Simulation summary

r2SCAN-D4/SMD//B3LYP-D4 gives aqueous HO<sub>2</sub>⁻ oxidizing the Si-Si bond of the silicon model cluster SiH<sub>3</sub>-SiH<sub>3</sub> (1 further explicit water, etchant at 1 mol/L, an alternative to the lowest path found, multistep oxidation) (remark: this method missed its lab check; with so few waters the barrier may be far off) a ΔG‡(25 °C, largest rise from reactants or any earlier minimum) of 26.5 kJ mol⁻¹.
rev-vdW-DF2 predicts that an ordered monolayer of the alcohol C18H38O (R-OH → RO* + H*, R = octadecyl, H* on a surface anion) on clean wurtzite ZnO(10-10) (grafting density 3.98 molecules/nm², 2 per simulation cell) (remark: not checked against measurements; protons moved, so the layer isn't quite the equation's product) has a reaction energy per molecule relative to the uncoated surface and gas-phase molecules (negative = favorable) of -2.82 eV and a ΔE<sub>rxn</sub> per unit area (vs uncoated surface + gas, negative if exothermic) of -11.2 eV/nm².
r2SCAN+rVV10 + harmonic transition-state theory on rescaled r2SCAN geometries and vibrations predicts that diffusion of interstitial F in gold (Au) (Fm-3m) (at 1 bar F<sub>2</sub>, assuming a dilute solution and no compound formation) (remark: not checked against measurements) has a log₁₀[Φ/(atoms m⁻¹ s⁻¹)] at 100 °C of 15.4, a log₁₀[Φ/(atoms m⁻¹ s⁻¹)] at 400 °C of 16.8 and a log₁₀[Φ/(atoms m⁻¹ s⁻¹)] at 800 °C of 17.5.
ωB97X-D3(BJ) gives the gas-phase reaction Ru(C2H5)Cp(CO)2 + Si(CH3)(OSiH3)3 → Ru(C2H5)(CH3)(CO)2 + Si(OSiH3)3(cyclo[CHCHCHCHCH]) (second reactant: a molecular model of a methyl; surface modeled: a low-k organosilicate) a length of the new silicon–carbon bond in the second reaction product of 1.87 Å, a Mayer bond index for the Si-C bond formed in the second product of 0.98 and a Hirshfeld net atomic charge on the silicon atom at the site of reaction in the second product of 0.56 e.
harmonic transition-state theory on r2SCAN+rVV10//rev-vdW-DF2 gives CN* → C* + N* on C-precovered Mo(321) (9.0 C atoms/nm²) (surface cell area 1.11 nm²) (remark: the same calculation in rev-vdW-DF2 missed its lab check on clean surfaces' barriers; the surface itself rearranges; the search may have missed a lower arrangement of the layer; may include a further rebuilding of the surface) a log10(k<sub>1</sub>/s⁻¹), forward step, T = 200 °C of -3.4, a log10(k<sub>1</sub>/s⁻¹), forward step, T = 300 °C of -0.5, a log10(k<sub>1</sub>/s⁻¹), forward step, T = 400 °C of 1.5 and a log10 of the reverse rate constant in s⁻¹ at 300 °C, per site at unit coverages of -7.6.
HSE06 predicts that the Li<sub>Ga</sub>–S<sub>N</sub> center in alpha-gallium nitride (charge 0, spin 1/2, about Cs symmetry, nucleus: N with 4 Ga at 1.94 to 1.96 Å, 3.0 Å from the atom with the most spin, mean of 2 alike) has an isotropic part of the nitrogen-14 hyperfine tensor of 3.58 MHz, an axial part b of the ¹⁴N hyperfine interaction (A∥ = a<sub>iso</sub> + 2b) of 2.37 MHz, an e²Qq/h (¹⁴N) of 0.15 MHz, an electric field gradient asymmetry parameter of 0.60, an atomic spin population (Voronoi partitioning) of 0.041 electrons and a spin-up minus spin-down s occupation in the atom's PAW sphere of 0.002 electrons.
PBEsol on r2SCAN+rVV10 geometries gives a shorted capacitor of wurtzite Al0.67Sc0.33N (0001) between Ti-ended TiN(111) electrodes (8 cation planes thick, ordered alloy with zigzag chains of the rarer cation, rock-salt TiN strained to fit the film, abrupt single-domain model, with 1/3 N removed and 1/3 O added for each outermost cation at its top interface, polarized away from the top interface) (remark: not checked against measurements; the electrode is strained by up to 5.6%; a band edge may be pinned at the Fermi level) a top-contact Schottky barrier for electrons minus that of the stoichiometric contact of -0.31 eV.
r2SCAN ΔSCF on r2SCAN+rVV10 geometries gives an N atom (in C8H21N2Si; bonded to H, C and Si, and to Si of the surface) of reacted SiH2(NHtBu)2 (split into C8H21N2Si (on Si) and H (on Si)) on bare Si(100), with buckled dimers (p(2×2)) (coverage 0.42 per nm²) (remark: not checked against measurements; other products may be lower) a core-level N 1s binding-energy shift (relative to N bonded to H, C and Si in gaseous SiH2(NHtBu)2) of 1.17 eV, an initial-state part of the N 1s shift (relative to N bonded to H, C and Si in gaseous SiH2(NHtBu)2) of 3.43 eV and a final-state (screening) part of the N 1s shift (relative to N bonded to H, C and Si in gaseous SiH2(NHtBu)2) of -2.26 eV.
PBEsol ΔSCF on r2SCAN+rVV10 geometries gives a Zn atom (bonded to Ti of the surface) of the adsorbed product of the step ZnEt* → Zn* + Et* (earlier: ZnEt2 dissociates at its bond to Et) on TiN(100) (clean surface) (adsorbed at a surface density of 0.86 × 10¹⁴ per cm²) (remark: its lab check passed, but had no case like this; its calibration, in a metal, may not carry over; the product may have lower forms) an E<sub>B</sub>(Zn 2p3/2) (E<sub>F</sub> = 0, calibrated to one experimental line) of 1022.34 eV.
HSE06 on r2SCAN geometries predicts that a Ga atom (bonded to 5 O; to 6 O without the defect; 2.52 Å from the defect) at an O vacancy holding two H (charge 0; as two H on metals; the missing O was bonded to 1 In and 2 Ga; nearest metals Ga at 2.0 Å, In at 2.1 Å, Ga at 2.5 Å, In at 3.0 Å and Ga at 3.4 Å) in amorphous mixed oxide of indium, gallium and zinc in the atomic proportions 2:3:1 (remark: such values missed their lab check; a learned potential made the glass) has a ⁷¹Ga NMR quadrupolar coupling parameter C_Q of 20.1 MHz.
rev-vdW-DF2 predicts that Cl/NbSi<sub>2</sub>(10-12) (adatom, Si-terminated surface, preadsorbed SiCl at 3.9 nm⁻²) (surface cell area 1.53 nm²) (remark: this method missed its lab check on clean surfaces) has a surface binding energy of the adsorbate, E<sub>b</sub> (negative if bound) of -3.31 eV and a ΔE<sub>ads</sub> relative to the clean surface (positive = weaker adsorption) of 0.42 eV.
r2SCAN predicts that an O atom (bonded to 4 Zn; 3.57 Å from the defect) at an O vacancy holding one H (charge +1; as H on metal; the missing O was bonded to 1 Ga and 3 Zn; nearest metals Ga at 1.8 Å, Zn at 2.0 Å, Zn at 2.5 Å, Zn at 2.7 Å and Ga at 3.2 Å) in amorphous ternary oxide containing gallium and zinc in a mole ratio of 1 to 5 (remark: such values missed their lab check; a learned potential made the glass) has a NQCC C_Q for ¹⁷O of 2.27 MHz and a quadrupolar asymmetry parameter η<sub>Q</sub> of 0.24.
ωB97M-V//ωB97X-D3(BJ) gives the gas-phase dissociative electron attachment e⁻ + Pt(MeCp)Me2(NH2) → Pt(MeCp)Me2⁻ + NH2 (remark: not checked against measurements) a thermodynamic energy threshold E<sub>thr</sub> at 0 K of 0.51 eV.
LAK on r2SCAN geometries predicts that rutile GeO<sub>2</sub> (P42/mnm) doped with H on 3.12% of the O sites (2.2×10²¹ cm⁻³) (periodically doped with neutral impurities, r2SCAN cell parameters from before doping, excluding SOC) (remark: not checked against measurements; its carriers are neither clearly free nor bound) has a valence-band shift ΔE<sub>v</sub> relative to the undoped crystal, aligned at the host cores of -0.096 eV, a spectral weight retained by the valence band edge of 94 %, a VBM weight on H of 0.0 %, a doping-induced conduction band edge shift (aligned at the host cores) of 0.328 eV, a band-unfolding weight of the CBM state of 93 % and a proportion of the CBM wavefunction residing on H of 2.1 %.
r2SCAN+rVV10 gives a shorted capacitor of tetragonal (P4mm) PbTiO3 (001) between Fe(001) electrodes (17 cation planes thick, ending in PbO, bcc Fe strained to fit the film, abrupt single-domain model) (remark: not checked against measurements; carriers spilled into the film in r2SCAN+rVV10, so barriers and fields reflect a pinned band edge, not the interface) a P<sub>z</sub>(E = 0) of the mid-film structure of 82.7 μC/cm2 and a D (mid-film) of 81.5 μC/cm2.
PBE0-D3(BJ) on r2SCAN+rVV10 geometries gives one Ar atom in vitreous SnO<sub>2</sub> (at one cell's bottleneck, in a ring of 5 Sn and 5 O atoms, centred 1.63 Å from the nearest atom of the undisturbed glass, closest contact Ar to O 2.40 Å) (remark: not checked against measurements; a learned potential made the glass; bonds of the glass change) an overall permeation barrier along the optimal minimum-energy path (MEP) through the glass, referenced to the isolated gas species of 4.41 eV and a diffusion activation energy E<sub>D</sub> (maximum along the most favourable pathway through the glass, measured from the most stable site) of 4.29 eV.
r2SCAN+rVV10 gives one Ar atom in vitreous As<sub>2</sub>Se<sub>3</sub> (at the migration bottleneck of one glass model, centred 1.71 Å from the nearest atom before gas insertion, tightest contact 3.07 Å from guest Ar to host As) (remark: not checked against measurements; a learned potential made the glass; a lower path may be missing; the top is approximate, as no saddle converged) a ZPE-corrected minus uncorrected permeation barrier of 0.01 eV.
RPBE gives a 5-atom In cluster on Pt(111) (lowest form found, unreacted with the surface) (remark: the same calculation in r2SCAN+rVV10 missed its lab check; a larger cell may hold a lower, longer shape) a cluster binding energy per atom vs. separated adatoms on the surface (positive = bound) of -0.17 eV, an energy to remove one atom from the cluster as an isolated adatom of -0.27 eV, an E<sub>bind</sub> per atom, free-atom reference (positive = stable) of 3.09 eV and a dissociation energy into adsorbed 3-atom and 2-atom clusters of -0.39 eV.
LAK with a full core hole on r2SCAN geometries gives an O atom (neighbours Zn at 1.97 Å (which has 4 O), In at 2.10 Å (6 O), In at 2.19 Å (4 O), In at 2.42 Å (7 O); 3.58 Å from the defect) at an O vacancy (charge 0; the missing O was bonded to 3 In and 1 Ga; nearest metals In at 1.9 Å, In at 2.1 Å, In at 2.3 Å, Ga at 2.9 Å and Zn at 3.3 Å) in amorphous mixed oxide of indium, gallium and zinc in the atomic proportions 3:1:2 (1 eV line broadening, absolute energy scale set by the measured peak of ZnO) (remark: not checked against measurements; a learned potential made the glass) an O K-edge absorption cross section at the 1st of 4 peaks of 0.95 Mb, a maximum cross-section σ<sub>max</sub> of O K-edge absorption peak 2 of 4 of 0.81 Mb, an O K-edge XAS peak height (absolute cross section, 3rd of 4 peaks) of 0.57 Mb and a σ<sub>abs</sub> at the 4th of 4 O K-edge maxima of 0.37 Mb.
HSE06 predicts that Pd on Al's site in InAl3P4 (P-43m) (an ordered alloy) has a photoluminescence linewidth at room temperature for recombination of a conduction-band electron with the defect in charge state 0 of 0.27 eV.
binary-encounter-Bethe (BEB) theory on Hartree-Fock orbitals with an ωB97M-V threshold gives gaseous GaMe(OH) (name: hydroxo(methyl)gallium) (remark: this method missed its lab check) a maximum of the total ionization cross section σ<sub>ion</sub>(E) for electron collisions of 7.83 Å².
HSE06 gives Bi<sub>Ba</sub> in rhombohedral barium titanate (remark: a further charge may be stable) a maximum stable charge state of 1 e and a lowest stable charge state q of 0.00 e.
r2SCAN gives an O atom (bonded to 3 In; 3.07 Å from the defect) at interstitial H (charge -1; as H on metal; nearest metals Zn at 1.9 Å, Ga at 2.0 Å, In at 2.1 Å, In at 3.1 Å and In at 3.1 Å) in amorphous In-Ga-Zn oxide (In:Ga:Zn = 10:1:1) (remark: not checked against measurements; a learned potential made the glass; usually not the lowest form at this charge; without the cell's charged background, about 0.2 eV higher per unit of positive charge; with the core hole its sign may differ) an initial-state O 1s core-level binding energy shift relative to the O average in the defect-free film of -0.29 eV and a ΔE<sub>B</sub>(O 1s, initial state) with respect to the same site in the defect-free cell of 0.01 eV.
r2SCAN predicts that the recoil ejection of Si(OH) from the surface of a-SiO<sub>2</sub> surface at a free OH coverage of 1.4 per nm² (1.45 nm² cell, 0 K, initial velocity along the outward normal given to the whole Si(OH) unit, which is anchored by 3 Si-O bonds and whose Si sits 1.05 Å below the top atom) (remark: not checked against measurements; a learned potential made the glass) has a ΔE for removal of neutral Si(OH) to infinity (all atoms frozen) of 15.08 eV.